Task: estimate the LAK on r2SCAN geometries result for an In atom (bonded to 5 O; 2.66 Å from the defect) at interstitial H (charge +1; as a hydroxyl; nearest metals Zn at 2.5 Å, In at 2.6 Å, In at 2.7 Å, In at 3.1 Å and Zn at 3.1 Å) in amorphous indium zinc oxide with an atomic In:Zn ratio of 2:1 (remark: such values missed their lab check, which had only other elements; a learned potential made the glass; includes a lasting rearrangement of the glass).
Answer: C_Q(¹¹⁵In) 210 MHz

Q: What does HSE06 on r2SCAN geometries give for an In atom (bonded to 5 O; 2.52 Å from the defect) at interstitial H (charge +1; as a hydroxyl; nearest metals In at 2.5 Å, In at 2.6 Å, In at 2.8 Å, In at 2.9 Å and Ga at 3.1 Å) in amorphous InGaZnO_x (In/Ga/Zn molar ratio 2/3/1) (remark: such values missed their lab check, which had only other elements; a learned potential made the glass)?
A: The C_Q(¹¹⁵In) is 263 MHz.

Q: What does HSE06 on r2SCAN geometries give for an In atom (bonded to 5 O; 3.09 Å from the defect) at interstitial H (charge -1; as H on metal; nearest metals Zn at 1.6 Å, Zn at 1.7 Å, In at 3.1 Å, In at 3.4 Å and Zn at 3.4 Å) in amorphous InGaZnO_x (In/Ga/Zn molar ratio 5/1/6) (remark: such values missed their lab check, which had only other elements; a learned potential made the glass; usually not the lowest form at this charge; includes a lasting rearrangement of the glass)?
A: The C_Q(¹¹⁵In) is 423 MHz.

Q: What does r2SCAN with semicore states give for an In atom (bonded to 5 O at 2.06 to 2.22 Å) in amorphous In-Ga-Zn oxide (In:Ga:Zn = 3:2:1) (defect-free, quenched sample 8) (remark: such values missed their lab check, which had only other elements; a learned potential made the glass)?
A: The C_Q(¹¹⁵In) is -181 MHz.